| crystal | space group | system | theory | remark | result |
|---|---|---|---|---|---|
| CuAu-I Ga₀.₅Al₀.₅As | - | Sn substitutional on Ga, ordered alloy | DD-RSH-CAM | a lower state may be missing; a further charge may be stable; this method missed its lab check | highest stable charge q 1 e |
| glassy ZrSiO₄ | - | reaction Si-O + H2O → Si-OH + H-O of one molecule with one Si-O bond, at one 1.64 Å bond picked as typical, with the attacked Si bonded to 4 O, and the leaving O to 1 Si and 2 Zr at angles of 113° and 132° to the bond, in the product | r2SCAN+rVV10 | a learned potential made the glass; other bonds change too | partial charge of the attacked silicon from Bader analysis 3.22 e; QTAIM charge of the leaving O atom -1.32 e; q_Bader(O of the molecule) -1.43 e; transferred-H Bader charge 0.62 e |
| alpha-Al2O3 | R-3c | Co on Al's site, charge 0, atom: O with 3 Al at 1.86 to 1.98 Å and 1 Co at 1.93 Å, 1.9 Å from the defect | PBEsol ΔSCF on r2SCAN geometries | such values missed their lab check | O 1s core-electron binding energy shift (ΔCEBE) relative to the pristine lattice 0.02 eV |
| N_O in a-Ga₂O₃ | - | O site, originally CN = 3 with r(O–Ga) = 1.86, 1.89, 1.96 Å | DFT-HSE06 | a learned potential made the glass; not checked against measurements, and a related check on crystals missed; a single hole may be bound too weakly; one site in one model | effective U of the defect 0.37 eV |
| amorphous Si3N4 with 4.3 NH2 and 4.3 NH per nm², carrying the product of Mo(C6H6)2 → Mo(C6H6)* + C6H6 | - | reaction Mo(C6H6)* + H2 → MoH(C6H6·H)*, 1.16 nm² cell, gas at 10 Pa | transition-state theory on optB88-vdW//r2SCAN+rVV10 | not checked against measurements; a lower path may exist; includes a rearrangement of the surface; its edge-sharing tetrahedra may be unusually reactive; its electronic state is in doubt; one patch of a glass that a learned potential made; the adsorbed molecule has a nearly broken bond; the precursor's own reaction is doubtful; the product can fall back, so it assumes a further step that takes 1 s; the slab has a lower form; with estimated vibrations | log10(net TOF / s⁻¹) at 150 °C, without competing reactions -16.5; log10(net TOF / s⁻¹) at 250 °C, without competing reactions -15.3; log10(net TOF / s⁻¹) at 350 °C, without competing reactions -14.5; log10(net TOF / s⁻¹) at 450 °C, without competing reactions -13.9 |
| wurtzite Al0.75Sc0.25N with In on 12.5% of the cation sites | - | stress-free, one quasi-random Al30Sc12In6N48 cell | r2SCAN+rVV10 | - | mean Bader net atomic charge on aluminum 2.49 e; mean Bader net atomic charge on indium 1.54 e; mean Bader net atomic charge on scandium 1.89 e; mean Bader net atomic charge on nitrogen -2.22 e |
| gas-phase reaction Zn(OiPr)2 + NH3 → Zn(NH2)(OiPr) + iPrOH | - | - | PBE0-D3(BJ) | not checked against measurements; the saddle lies below the separated products; the reactants first form a complex; the barrier from the reactants' complex may be much higher | ΔH‡ (298 K), one step, relative to separated reactants -10.9 kJ/mol; entropy of activation at 298 K and 1 bar (elementary step, from separated reactants) -157 J/(mol K) |
| pristine TiN (100) facet | - | C atom (bonded to O and Ru; one of 2 alike) of intact adsorbed tricarbonyl(1,3-cyclohexadiene)ruthenium, coverage = 0.86/nm2 | r2SCAN on r2SCAN+rVV10 geometries | - | C Bader charge (ground state) 0.78 e; C Bader charge (core-hole state, incl. hole charge) 0.07 e; change in adsorbate Bader electron population from the ground state to the core-hole state (overestimates electron transfer) 0.98; range (max − min) of C 1s shifts over like atoms in the initial-state approximation 0.13 eV |
| isolated system of one neutral sulfur atom and one neutral platinum atom | - | lowest-energy state found, zero impact parameter, as a function of c.m. collision energy | scalar-relativistic LDA | not checked against measurements | classical turning point at 300 eV 0.825 Å; classical turning point at 1000 eV 0.592 Å; classical turning point at 3000 eV 0.4174 Å |
| TiO₂ with a rutile-type crystal structure | - | (101) film at -1% biaxial strain, space group P21/c, the ideal rutile cell's axes, single domain at 0 K and fixed strain | DFT (LDA) | the same calculation in r2SCAN+rVV10 missed its lab check; functionals disagree over twofold along one direction; undoped rutile TiO2 comes out much too soft | Tr(ε_static)/3 193; out-of-plane ε(0) 258; static k-value in the a direction 170; zero-frequency dielectric constant for E ∥ b 157; total (ionic + electronic) dielectric constant in the c direction 251 |
| amorphous InGaZnO4 | - | Ga atom (neighbours O at 1.84, 1.87 and 1.89 Å; H at 1.60 Å; nearest metal Zn at 2.72 Å; 1.6 Å from the defect) at interstitial H (charge -1; as H on metal; nearest metals Ga at 1.6 Å, Zn at 1.8 Å, Zn at 2.9 Å, Ga at 3.1 Å and Zn at 3.5 Å) | DFT-r2SCAN | not checked against measurements; a learned potential made the glass; usually not the lowest form at this charge; includes a lasting rearrangement of the glass; without the cell's charged background, about 0.2 eV higher per unit of positive charge; with the core hole its sign may differ | Ga 1s XPS binding energy shift (initial-state approximation) referenced to the mean of all Ga sites in the defect-free film 0.29 eV; ΔEB(Ga 1s, initial state) with respect to the same site in the defect-free cell 0.34 eV |
| alpha-cristobalite SiO₂ (101) surface, single silanol coverage 4.9 /nm² | - | reaction O-Co(C5H5)* + H2O → O-Co(OH)* + CpH (co-reactant's ligand exchange; following O-H* + CoCp2 → O-Co(C5H5)* + CpH; the grafted Co is bonded to one O and one OH of the surface), periodic surface cell, 1.63 nm² | RPBE//r2SCAN+rVV10 | r2SCAN+rVV10 missed its lab check on barriers; a spin crossing wasn't calculated; its electronic state is in doubt; the reference surface isn't in its lowest form; the reference surface relaxed to a lower form | energy barrier measured from the adsorbed state 1.34 eV; maximum uphill energy along the full pathway through desorption, from any state to any later one 1.34 eV |
| isolated system of one neutral chromium atom and one neutral platinum atom | - | zero of energy at infinitely separated atoms, lowest electronic state obtained | scalar-relativistic Hartree-Fock | not checked against measurements; lacks spin-orbit coupling, which matters here | interaction energy at a separation of 1.6 Å 11.02 eV; interaction energy at a separation of 1.8 Å 4.669 eV; interaction energy at a separation of 2 Å 1.738 eV |
| aluminum arsenide (AlAs) | F4̄3m | under (111)[11̄0] shear, all other stress components relaxed | RPBE | the same calculation in r2SCAN missed its lab check | ideal shear strength (ISS) taken as the first peak in true stress 6.41 GPa |
| gas-phase reaction Cu(acac)2 → Cu(acac) + acac | - | acac: acetylacetonato | ωB97M-V//PBE0-D3(BJ) | not checked against measurements | bond-breaking enthalpy at 298 K 292.8 kJ/mol; ΔrG (298 K, 1 bar) 232 kJ/mol; ΔrG (500 K, 1 bar) 188 kJ/mol; ΔrG (700 K, 1 bar) 145 kJ/mol |
| freestanding (111)-oriented HfO₂ thin film 5 cation layers thick, cut from the ferroelectric orthorhombic Pca2_1 phase | - | polar axis along c, 1 O per surface replaced by 2 F each, per 45 Å² cell | LDA on r2SCAN+rVV10 geometries | not checked against measurements; includes the effect of the field from its faces' net charge | surface excess energy per unit area, averaged over the top and bottom surfaces and referenced to the crystal and free HF and H₂O at 0 K 0.803 J m⁻²; excess energy over the bulk monoclinic (P21/c) polymorph and free HF and H₂O molecules at 0 K 273.7 meV per cation; surface reaction energy for HF on the bare film, per O swapped for 2 F with H₂O eliminated (negative if downhill) -2.427 eV |